## SnIn5 in Cmmm
WC results
remark: doubtful
density of states within about 0.2 eV of the Fermi energy: 0.430 states/eV per atom

## MoBr6 in P-31m, at 3 GPa
rVV10 results
min. optical phonon freq. at Γ (imag. as negative): 61.54 1/cm

## MgCdGe2Bi4 in I-4
PET-OMat-S (machine-learned potential) results
G_Hill: 10.80 GPa
Hill Young's modulus EH: 29.24 GPa
C11: 42.17 GPa
C12: 31.10 GPa
C13: 27.76 GPa
C33: 42.69 GPa

## RhIr2Fe in I-4m2, at 2 GPa
HISS results
density of states within about 0.2 eV of the Fermi energy: 0.400 states/eV per atom
spin polarisation in the vicinity of the Fermi level: 7.67 %
largest on-site spin moment: 3.668 Bohr magnetons

## AgAl2BaGe in I4mm
MS2 results
density of states within about 0.2 eV of the Fermi energy: 0.255 states/eV per atom

## Ge2Bi2S2Te3 in R3m
rVV10 results
K0: 34 GPa

## Nb2BSb in P6_3/mmc, on the lattice of Nb2BAs
DFT-LDA results
density of states within about 0.2 eV of the Fermi energy: 0.305 states/eV per atom

## TaTlK2Se4 in I-42m, on the lattice of Rb2TlTaSe4
GGA-PBEsol results
computed bandgap: 2.1 eV